r²SCAN+rVV10 gives the (10-1) surface of Ba2VS4 (P21/m) (ending in Ba over S) a direction-averaged surface stress (tensile positive) of 0.2 N/m.
r²SCAN+rVV10 predicts that a (100)-oriented SnAg₂Te₃ surface (Cmc2₁) (AgTe-terminated, with SnTe beneath) has a direction-averaged surface stress (tensile positive) of 0.0 N/m.
r2SCAN predicts that a (101̄0)-oriented La₁₀Si₈O₃ surface (P6/mmm) (terminated by half a layer of La₂O₂, with La beneath) has a direction-averaged surface stress (tensile positive) of 1.5 N/m.
r2SCAN predicts that a (102)-oriented Cu₄TlS₃ surface (P4/mmm) (Cu-terminated, with Cu and S beneath) has a direction-averaged surface stress (tensile positive) of 0.1 N/m.
r2SCAN predicts that a (010)-oriented V₃GeN surface (Cmcm) (Ge-terminated, with 2 V beneath) has a direction-averaged surface stress (tensile positive) of 1.6 N/m.
r2SCAN gives a (111)-oriented IrIn₈O₈ surface (Fm3̄m) (terminated by 3 O, with 4 In beneath) a direction-averaged surface stress (tensile positive) of 1.5 N/m.
r²SCAN+rVV10 gives a (001)-oriented Bi₃S₄ surface (C2/m) (terminated by half a layer of S, with half a layer of Bi, half a layer of S and Bi beneath) a direction-averaged surface stress (tensile positive) of 0.5 N/m.
r2SCAN predicts that the (102) surface of AgCu2AsS4 (I-42m) (ending in S over AgCu2AsS2) has a direction-averaged surface stress (tensile positive) of 0.8 N/m.
r2SCAN predicts that a (103)-oriented Ga₅Mn₂Sc surface (I4/mmm) (terminated by half a layer of Ga, with half a layer of Sc, half a layer of Ga and Mn beneath) has a direction-averaged surface stress (tensile positive) of 0.9 N/m.
r2SCAN predicts that a (041)-oriented Mg₃SrSi₃ surface (Cmcm) (Sr-terminated, with Mg beneath) has a direction-averaged surface stress (tensile positive) of 0.5 N/m.
r2SCAN predicts that the (110) surface of ScRuGa (Imma) (ending in half a plane of RuGa over Sc) has a direction-averaged surface stress (tensile positive) of 1.6 N/m.
r²SCAN+rVV10 gives a (131)-oriented Ca₅GeSe₆ surface (C2/m) (Ca₅GeSe₆-terminated, with Ca₅GeSe₆ beneath) a direction-averaged surface stress (tensile positive) of 0.8 N/m.
r2SCAN gives the (100) surface of Sc5Pd4Si6 (Immm) (ending in Sc5Pd4Si6 over Sc5Pd4Si6) a direction-averaged surface stress (tensile positive) of 0.6 N/m.
r2SCAN predicts that a (101̄0)-oriented Al₃AgCa₃Ge₂ surface (P6̄2m) (Ca-terminated, with Ge beneath) has a direction-averaged surface stress (tensile positive) of 0.9 N/m.
r²SCAN+rVV10 gives a (100)-oriented BiSnK₂ surface (Pbcm) (K-terminated, with Bi beneath) a direction-averaged surface stress (tensile positive) of 0.5 N/m.
r2SCAN gives a (001)-oriented Sn₂PdCa surface (Cmcm) (Sn-terminated, with CaPd beneath) a direction-averaged surface stress (tensile positive) of 1.8 N/m.